First-principles data

## orthorhombic La3TiAl2O9 in #65, neutral vacancy on the lanthanum sublattice (site 2 of 2), relative to the pure elements, supercell of 30 atoms
r2SCAN results
defect formation energy: 6.08 eV